Q: What does mBEEF give for rhombohedral PtCa<sub>2</sub>B [#160] (remark: doubtful: it includes the strain energy of another functional's geometry)?
A: The E<sub>f</sub> is -0.42 eV per atom.